DFT results

Crystal  System  Method  Remark  Energy to segregate from a substitutional site in bulk CoSi to the Ti fracture surface (negative if bound) [eV]
Cl substituting for Co at the coincidence interface of B20 CoSi(001) with Ti(0001)  one solute atom per 1.15 nm², matched at 6:15 surface cells, rotated by 0°, Ti strained by 3.4% and -0.5%  DFT-r2SCAN  not checked against measurements; an idealized interface, with no sites tried inside the Ti; the partner has distorted; r2SCAN probably overstates its magnetism; a lower, rearranged form isn't counted; the host has moments that may be an artifact; the interface was relaxed in a higher electronic state; the conductor would break within itself first  -9.30